Relaxed structures from a DFT study of C on Ga's site at the As core of the Frank partial of vacancy type in GaAs (F-43m)

They can include metastable forms and reference structures, such as a clean host or a free molecule. Learned potentials proposed many of the starting structures, and made any amorphous part.

The defect in the dipole's cell (As308CGa307, charge +1), relaxed in r2SCAN:
616
Lattice="21.3215 -21.2769 -1.8854 20.0624 21.2769 1.9412 0 0 16.0337" pbc="T T T"
Ga 26.28 -11.037 0.032
As 26.287 -8.581 0.033
Ga 21.699 -7.751 0.05
Ga 28.536 -7.62 0.01
As 33.073 -7.478 0.033
Ga 7.881 -6.617 0.043
As 21.71 -5.305 0.048
As 28.511 -5.212 0.022
Ga 24.012 -4.542 0.039
As 7.942 -4.14 0.03
Ga 30.558 -3.893 0.035
Ga 10.31 -3.574 -0.022
Ga 3.352 -2.955 0.033
As 24.109 -2.108 0.036
Ga 29.553 -1.704 0.035
Ga 26.375 -1.226 0.022
As 3.495 -0.469 0.047
As 19.103 -18.344 0.092
Ga 21.488 -17.577 0.096
As 21.577 -15.113 0.074
Ga 23.932 -14.333 0.064
Ga 16.944 -14.099 0.077
As 23.963 -11.871 0.051
As 16.999 -11.632 0.068
Ga 19.343 -10.941 0.064
Ga 12.432 -10.397 0.077
As 19.375 -8.488 0.059
As 12.447 -7.94 0.089
Ga 14.816 -7.388 0.054
Ga 35.275 -6.277 0.053
As 14.852 -4.955 0.051
Ga 17.196 -4.334 0.057
As 35.28 -3.749 0.05
Ga 37.638 -2.858 0.056
As 17.264 -1.911 0.086
Ga 19.579 -1.174 0.06
As 37.709 -0.361 0.05
As 13.15 1.898 0.381
As 16.129 1.463 1.809
Ga 9.456 7.561 1.803
As 7.345 6.188 1.949
As 14.124 7.54 1.886
As 9.53 10.016 1.878
As 16.309 10.995 1.948
Ga 11.69 11.31 1.917
Ga 27.449 -14.283 2.047
As 27.468 -11.785 2.044
Ga 29.685 -10.633 2.021
As 29.76 -8.171 2.033
Ga 25.148 -7.765 2.04
Ga 31.896 -6.803 2.042
As 25.151 -5.314 2.041
Ga 27.412 -4.391 2.027
As 31.891 -4.291 2.041
Ga 13.734 -4.062 2.034
As 4.509 -3.829 2.033
Ga 6.899 -3.157 2.033
Ga 34.056 -2.947 2.048
As 27.733 -1.961 2.032
As 13.668 -1.653 2.029
Ga 23.003 -1.247 2.044
Ga 16.026 -0.992 1.977
As 7.173 -0.642 2.03
As 34.064 -0.314 2.042
Ga 4.809 0.321 2.025
Ga 31.874 0.99 2.031
As 22.997 1.181 2.047
Ga 25.306 1.956 2.034
Ga 18.48 2.124 1.982
As 4.963 2.823 2.018
As 32.158 3.474 2.022
Ga 7.364 3.615 2.045
Ga 34.542 4.03 2.025
As 25.312 4.362 2.024
Ga 27.657 4.93 2.021
Ga 20.87 5.318 2.031
As 34.651 6.519 2.013
As 27.731 7.365 2.006
As 20.859 7.751 1.995
Ga 30.108 7.869 2.008
Ga 23.174 8.491 1.997
Ga 16.342 8.552 1.962
As 30.127 10.327 2
As 23.198 10.933 1.984
Ga 25.539 11.618 1.99
Ga 18.614 11.851 1.964
As 25.577 14.068 1.979
As 18.637 14.309 1.955
Ga 20.977 15.099 1.967
As 21.044 17.56 1.96
As 22.676 -18.405 2.106
Ga 17.935 -17.492 2.095
As 25.111 -15.144 2.072
As 18.06 -15.011 2.081
Ga 20.418 -14.272 2.079
As 20.475 -11.807 2.068
As 13.547 -11.331 2.07
Ga 22.81 -11.04 2.058
Ga 15.898 -10.712 2.072
As 22.838 -8.582 2.052
As 15.922 -8.259 2.069
As 8.965 -7.553 2.054
Ga 18.267 -7.611 2.065
Ga 11.315 -6.949 2.062
As 18.294 -5.17 2.066
As 11.333 -4.459 2.072
Ga 20.611 -4.45 2.053
As 20.694 -2.013 2.057
Ga 38.948 0.451 2.053
As 18.583 4.538 2.062
Ga 14.001 5.134 2.135
As 11.567 4.718 2.584
As 12.7 1.506 3.253
As 10.855 6.872 3.663
Ga 14.946 2.124 3.944
Ga 12.933 8.216 3.88
As 12.913 10.657 3.909
As 15.152 14.231 3.942
As 17.503 17.59 3.949
Ga 26.27 -11.037 4.05
As 26.28 -8.578 4.048
As 12.449 -7.924 4.043
Ga 28.515 -7.589 4.029
As 33.084 -7.502 4.036
As 28.5 -5.191 4.038
Ga 24.012 -4.543 4.047
Ga 17.165 -4.259 4.037
Ga 30.559 -3.892 4.045
As 35.282 -3.752 4.049
Ga 3.355 -2.957 4.03
As 17.202 -1.815 3.998
Ga 29.552 -1.705 4.021
Ga 19.54 -1.152 4.032
Ga 26.373 -1.233 4.044
As 3.5 -0.473 4.005
Ga 1.159 0.398 3.999
As 30.532 0.497 4.04
Ga 35.356 0.508 4.039
As 26.397 1.148 4.047
As 19.493 1.278 4.039
Ga 21.817 2.027 4.019
As 35.616 3.043 4.033
Ga 3.743 3.656 4.004
As 28.74 4.117 4.044
As 21.928 4.457 4.042
Ga 31.128 4.479 4.039
Ga 24.236 5.195 4.045
As 31.213 6.939 4.018
Ga 33.576 7.484 4.02
As 24.278 7.626 4.002
As 17.444 7.775 3.992
Ga 26.619 8.282 3.989
Ga 19.742 8.587 4.001
As 26.648 10.717 3.988
As 19.753 11.033 3.977
Ga 29.022 11.261 4
Ga 15.137 11.752 3.95
Ga 22.081 11.8 3.985
As 22.124 14.255 3.974
Ga 24.478 14.974 3.984
Ga 17.468 15.12 3.956
Ga 19.871 18.397 3.959
As 19.967 20.875 3.951
As 19.105 -18.346 4.103
Ga 21.49 -17.58 4.111
As 21.576 -15.115 4.088
Ga 23.93 -14.338 4.08
Ga 16.942 -14.104 4.082
As 23.957 -11.873 4.065
As 16.999 -11.637 4.072
Ga 19.342 -10.941 4.072
Ga 12.439 -10.382 4.058
As 19.376 -8.488 4.067
Ga 21.7 -7.749 4.057
Ga 14.81 -7.346 4.068
Ga 7.862 -6.627 4.059
Ga 35.278 -6.282 4.056
As 21.709 -5.304 4.057
As 14.828 -4.9 4.064
As 7.904 -4.152 4.063
Ga 37.638 -2.858 4.063
As 24.105 -2.109 4.051
Ga 12.701 -0.709 4.138
As 37.707 -0.36 4.055
As 8.55 2.614 4.065
As 15.186 4.495 4.118
Ga 17.445 5.347 4.053
Ga 10.271 -3.624 4.178
Ga 8.242 0.114 4.159
Ga 11.034 3.03 4.277
As 10.353 -1.205 4.816
Ga 28.611 1.827 4.801
Ga 9.56 7.313 5.799
As 9.603 9.859 5.834
As 7.345 6.147 5.908
As 13.999 7.5 5.946
Ga 11.702 11.272 5.915
As 27.488 -11.803 6.039
Ga 29.72 -10.678 5.961
As 29.775 -8.202 6.005
Ga 31.903 -6.816 6.038
As 18.27 -5.147 6.045
Ga 27.409 -4.383 6.046
As 31.896 -4.298 6.046
As 4.469 -3.847 6.043
As 20.642 -2.009 6.048
As 27.747 -1.955 6.046
Ga 22.959 -1.251 6.043
Ga 4.661 0.341 6.037
Ga 31.931 0.869 6.042
As 22.907 1.176 6.029
Ga 25.199 1.914 6.026
As 4.948 2.823 6.007
As 32.155 3.41 6.03
Ga 7.368 3.603 6.03
Ga 34.527 4.02 6.035
As 25.348 4.342 6.03
Ga 27.679 5.062 6.026
Ga 20.817 5.299 6.043
As 34.648 6.511 6.026
As 27.714 7.46 6.013
As 20.863 7.738 6
Ga 30.11 7.889 6.015
Ga 16.251 8.506 5.987
Ga 23.177 8.486 6.004
As 30.135 10.344 6.007
As 23.194 10.926 5.991
As 16.287 10.968 5.964
Ga 25.538 11.591 5.998
Ga 18.595 11.84 5.977
As 25.566 14.045 5.991
As 18.629 14.302 5.965
Ga 20.972 15.096 5.973
As 21.044 17.558 5.963
As 22.689 -18.404 6.119
Ga 17.933 -17.491 6.103
As 25.133 -15.145 6.08
As 18.057 -15.009 6.089
Ga 20.413 -14.269 6.088
Ga 27.49 -14.308 6.054
As 20.471 -11.803 6.078
As 13.536 -11.308 6.076
Ga 22.806 -11.036 6.068
Ga 15.895 -10.717 6.071
As 22.835 -8.578 6.063
As 15.918 -8.268 6.061
Ga 25.144 -7.759 6.052
As 8.973 -7.568 6.06
Ga 18.256 -7.593 6.059
Ga 11.357 -7.084 6.075
As 25.148 -5.309 6.052
As 11.408 -4.655 6.082
Ga 20.592 -4.445 6.052
Ga 13.741 -4.003 6.084
Ga 6.835 -3.164 6.066
Ga 34.072 -2.967 6.055
As 13.851 -1.561 6.118
Ga 16.195 -1.014 6.07
As 6.919 -0.634 6.092
As 34.123 -0.347 6.051
Ga 38.957 0.449 6.061
As 16.038 1.384 6.072
Ga 18.369 2.114 6.06
As 18.517 4.537 6.074
Ga 13.897 5.054 6.101
As 12.106 3.407 6.417
As 10.379 -1.18 7.34
Ga 28.602 1.828 7.274
As 10.707 6.848 7.861
Ga 12.832 8.188 7.942
As 12.881 10.645 7.94
Ga 26.283 -11.038 8.046
As 26.289 -8.581 8.048
Ga 28.539 -7.622 8.024
As 28.514 -5.214 8.037
As 7.915 -4.166 8.049
Ga 30.562 -3.895 8.048
Ga 10.278 -3.611 7.985
Ga 3.353 -2.955 8.05
As 24.092 -2.101 8.046
Ga 26.362 -1.226 8.034
Ga 8.331 0.209 7.969
Ga 1.157 0.399 8.039
As 30.525 0.499 8.039
As 26.379 1.155 8.022
As 19.545 1.265 8.042
Ga 21.849 2.02 8.049
As 35.616 3.041 8.039
Ga 3.765 3.656 8.012
As 28.739 4.122 8.013
As 21.927 4.453 8.039
Ga 31.128 4.48 8.018
Ga 24.233 5.194 8.015
As 31.212 6.941 8.018
Ga 33.572 7.499 8.023
As 24.274 7.624 8.013
As 17.454 7.779 7.986
Ga 26.615 8.276 8.034
Ga 19.748 8.587 7.994
As 26.641 10.71 8.013
As 19.753 11.032 7.983
Ga 29.013 11.252 8.01
Ga 15.115 11.746 7.96
Ga 22.078 11.795 7.992
As 15.145 14.232 7.953
As 22.113 14.248 7.982
Ga 24.462 14.961 7.989
Ga 17.465 15.122 7.965
As 17.505 17.594 7.957
Ga 19.878 18.401 7.966
As 19.993 20.879 7.959
As 19.104 -18.344 8.109
Ga 21.488 -17.577 8.113
As 21.578 -15.113 8.09
Ga 23.933 -14.333 8.078
Ga 16.944 -14.096 8.091
As 23.965 -11.87 8.066
As 16.998 -11.629 8.079
Ga 19.338 -10.927 8.077
Ga 12.43 -10.398 8.094
As 19.366 -8.469 8.07
As 12.444 -7.941 8.104
Ga 21.693 -7.742 8.063
As 33.078 -7.485 8.057
Ga 14.812 -7.385 8.065
Ga 7.867 -6.636 8.06
Ga 35.277 -6.279 8.073
As 21.698 -5.295 8.059
As 14.845 -4.953 8.059
Ga 24.001 -4.536 8.052
Ga 17.186 -4.309 8.073
As 35.282 -3.75 8.069
Ga 37.639 -2.859 8.074
As 17.238 -1.889 8.093
Ga 29.553 -1.707 8.05
Ga 19.554 -1.165 8.075
Ga 12.701 -0.584 8.082
As 3.494 -0.469 8.065
As 37.71 -0.361 8.068
Ga 35.358 0.507 8.062
As 8.581 2.823 8.058
As 15.126 4.513 8.136
Ga 17.397 5.354 8.082
Ga 14.968 2.114 8.234
Ga 10.721 4.345 8.185
As 12.608 1.753 8.861
Ga 9.471 7.561 9.816
As 14.097 7.638 9.949
As 9.535 10.016 9.9
Ga 11.697 11.3 9.945
Ga 29.683 -10.63 10.035
As 29.759 -8.169 10.05
Ga 27.409 -4.391 10.038
As 27.729 -1.96 10.038
As 7.173 -0.649 10.046
Ga 4.81 0.319 10.043
Ga 31.874 0.99 10.045
Ga 25.289 1.954 10.044
As 4.969 2.821 10.035
As 32.158 3.474 10.037
Ga 7.373 3.614 10.044
Ga 34.542 4.031 10.04
As 25.309 4.361 10.036
Ga 27.654 4.929 10.035
Ga 20.837 5.308 10.041
As 7.356 6.186 9.964
As 34.651 6.521 10.029
As 27.728 7.363 10.022
As 20.851 7.745 10.01
Ga 30.107 7.867 10.024
Ga 23.167 8.484 10.014
Ga 16.341 8.577 9.983
As 30.126 10.325 10.016
As 23.192 10.926 10
As 16.31 11.016 9.971
Ga 25.532 11.608 10.006
Ga 18.616 11.863 9.983
As 25.565 14.056 9.996
As 18.638 14.318 9.974
Ga 20.978 15.104 9.984
As 21.045 17.563 9.977
As 22.677 -18.406 10.123
Ga 17.935 -17.49 10.111
As 25.11 -15.145 10.086
As 18.059 -15.009 10.096
Ga 20.417 -14.269 10.092
Ga 27.446 -14.285 10.054
As 20.473 -11.802 10.078
As 27.468 -11.786 10.059
As 13.547 -11.33 10.087
Ga 22.809 -11.038 10.07
Ga 15.9 -10.714 10.085
As 22.835 -8.579 10.064
As 15.923 -8.263 10.078
Ga 25.146 -7.763 10.053
As 8.96 -7.562 10.072
Ga 18.263 -7.596 10.083
Ga 11.309 -6.959 10.081
Ga 31.896 -6.802 10.059
As 25.147 -5.312 10.051
As 18.283 -5.151 10.09
As 11.321 -4.472 10.088
Ga 20.604 -4.444 10.07
As 31.891 -4.291 10.056
Ga 13.729 -4.116 10.062
As 4.506 -3.832 10.052
Ga 6.894 -3.164 10.052
Ga 34.056 -2.947 10.065
As 20.684 -2.007 10.07
As 13.707 -1.72 10.056
Ga 22.993 -1.243 10.059
Ga 16.08 -1.069 10.096
As 34.064 -0.314 10.058
Ga 38.949 0.451 10.071
As 22.974 1.184 10.057
Ga 18.513 2.096 10.08
As 18.549 4.523 10.058
As 16.244 1.321 10.166
Ga 13.985 5.249 10.151
As 11.569 4.73 10.597
As 12.763 1.476 11.404
As 10.844 6.868 11.7
Ga 28.511 -7.587 12.044
Ga 3.354 -2.959 12.048
Ga 29.55 -1.702 12.035
As 3.503 -0.474 12.024
Ga 1.16 0.397 12.017
As 35.616 3.045 12.049
Ga 3.745 3.655 12.018
As 21.933 4.456 12.046
As 31.213 6.94 12.034
Ga 33.576 7.485 12.036
As 24.279 7.625 12.018
As 17.446 7.777 12.007
Ga 12.911 8.223 11.95
Ga 26.619 8.281 12.005
Ga 19.745 8.588 12.015
As 12.904 10.664 11.962
As 26.646 10.714 12.005
As 19.753 11.034 11.994
Ga 29.02 11.254 12.017
Ga 15.134 11.751 11.977
Ga 22.08 11.799 12.001
As 15.151 14.231 11.966
As 22.122 14.254 11.991
Ga 24.475 14.971 12.001
Ga 17.467 15.12 11.977
As 17.503 17.59 11.968
Ga 19.871 18.396 11.977
As 19.968 20.874 11.97
As 19.104 -18.344 12.119
Ga 21.489 -17.58 12.125
As 21.574 -15.114 12.101
Ga 23.928 -14.336 12.093
Ga 16.943 -14.104 12.098
As 23.954 -11.872 12.079
As 16.999 -11.637 12.088
Ga 26.267 -11.036 12.063
Ga 19.343 -10.942 12.085
Ga 12.439 -10.384 12.077
As 26.277 -8.578 12.061
As 19.377 -8.49 12.079
As 12.451 -7.926 12.062
Ga 21.701 -7.75 12.072
As 33.078 -7.49 12.063
Ga 14.819 -7.374 12.087
Ga 7.862 -6.63 12.076
Ga 35.276 -6.279 12.077
As 21.711 -5.304 12.069
As 28.496 -5.189 12.051
As 14.847 -4.938 12.081
Ga 24.014 -4.543 12.06
Ga 17.182 -4.28 12.105
As 7.903 -4.155 12.082
Ga 30.555 -3.89 12.056
As 35.281 -3.749 12.068
Ga 37.637 -2.857 12.082
As 24.108 -2.109 12.061
As 17.234 -1.841 12.113
Ga 19.564 -1.161 12.069
Ga 26.376 -1.231 12.057
Ga 12.704 -0.815 12.112
As 37.707 -0.359 12.072
As 30.536 0.497 12.055
Ga 35.357 0.51 12.054
As 26.403 1.15 12.053
As 19.545 1.269 12.114
Ga 21.855 2.025 12.069
Ga 15.015 2.129 12.127
As 8.557 2.613 12.08
As 28.741 4.12 12.059
As 15.189 4.508 12.106
Ga 31.129 4.48 12.054
Ga 24.24 5.196 12.056
Ga 17.456 5.349 12.059
Ga 10.27 -3.636 12.201
Ga 8.244 0.115 12.17
Ga 11.042 3.017 12.269
As 10.357 -1.209 12.84
Ga 28.616 1.829 12.814
Ga 9.534 7.324 13.807
As 7.33 6.15 13.924
As 9.592 9.867 13.857
Ga 11.688 11.288 13.95
Ga 29.708 -10.672 13.98
As 29.77 -8.196 14.022
Ga 25.234 1.914 14.048
As 4.95 2.824 14.023
As 32.155 3.411 14.047
Ga 7.368 3.609 14.042
As 25.354 4.343 14.043
Ga 27.683 5.066 14.042
As 34.649 6.511 14.043
As 14.015 7.45 14.001
As 27.716 7.463 14.03
As 20.871 7.741 14.014
Ga 30.112 7.888 14.033
Ga 16.258 8.492 14.007
Ga 23.184 8.489 14.021
As 30.136 10.343 14.025
As 23.195 10.928 14.007
As 16.286 10.955 13.987
Ga 25.54 11.592 14.015
Ga 18.595 11.832 13.996
As 25.566 14.045 14.008
As 18.628 14.296 13.984
Ga 20.97 15.092 13.992
As 21.043 17.556 13.982
As 22.688 -18.404 14.134
Ga 17.933 -17.49 14.12
As 25.127 -15.144 14.096
As 18.057 -15.009 14.107
Ga 20.414 -14.271 14.103
Ga 27.479 -14.305 14.073
As 20.472 -11.806 14.092
As 27.48 -11.802 14.056
As 13.537 -11.311 14.094
Ga 22.806 -11.038 14.084
Ga 15.898 -10.726 14.093
As 22.836 -8.579 14.078
As 15.924 -8.279 14.086
Ga 25.145 -7.76 14.067
As 8.977 -7.564 14.078
Ga 18.266 -7.621 14.084
Ga 11.36 -7.081 14.096
Ga 31.893 -6.799 14.057
As 25.15 -5.309 14.067
As 18.294 -5.183 14.084
As 11.417 -4.648 14.107
Ga 20.609 -4.458 14.076
Ga 27.41 -4.382 14.061
As 31.889 -4.285 14.062
Ga 13.763 -4.048 14.09
As 4.471 -3.847 14.062
Ga 6.838 -3.162 14.084
Ga 34.07 -2.962 14.072
As 20.67 -2.023 14.074
As 27.75 -1.954 14.06
As 13.882 -1.612 14.086
Ga 22.984 -1.259 14.066
As 6.93 -0.63 14.11
As 34.126 -0.344 14.067
Ga 4.665 0.34 14.054
Ga 38.956 0.45 14.078
Ga 31.935 0.87 14.057
As 22.955 1.169 14.058
Ga 18.426 2.13 14.13
Ga 34.527 4.021 14.052
As 18.558 4.542 14.07
Ga 13.991 4.99 14.147
Ga 20.855 5.306 14.053
Ga 16.193 -0.975 14.166
As 16.035 1.487 14.372
As 12.103 3.435 14.467
Ga 28.615 1.83 15.288
As 10.43 -1.12 15.371
As 10.68 6.851 15.866
Ga 12.8 -0.552 15.997
Ga 8.335 0.219 15.991
As 26.4 1.154 16.049
Ga 3.763 3.657 16.028
As 28.74 4.124 16.029
Ga 31.129 4.481 16.036
Ga 24.249 5.199 16.032
As 31.213 6.941 16.036
Ga 33.573 7.498 16.041
As 24.281 7.628 16.031
As 17.44 7.726 16.002
Ga 12.83 8.168 15.967
Ga 19.741 8.559 16.009
As 12.877 10.629 15.958
As 26.645 10.714 16.031
As 19.747 11.01 15.999
Ga 29.017 11.255 16.028
Ga 15.112 11.737 15.978
Ga 22.074 11.785 16.009
As 15.143 14.225 15.971
As 22.111 14.241 15.999
Ga 24.462 14.959 16.007
Ga 17.463 15.118 15.983
As 17.504 17.591 15.974
Ga 19.877 18.399 15.984
As 19.992 20.878 15.976
Ga 1.157 0.399 16.054
As 30.533 0.498 16.055
Ga 35.358 0.508 16.079
As 19.612 1.257 16.066
Ga 21.905 2.024 16.07
As 8.575 2.842 16.082
As 35.616 3.041 16.056
As 21.946 4.456 16.057
Ga 17.459 5.289 16.097
Ga 26.62 8.281 16.051
C 15.181 2.197 16.159
As 15.214 4.243 16.17
Ga 10.688 4.385 16.245
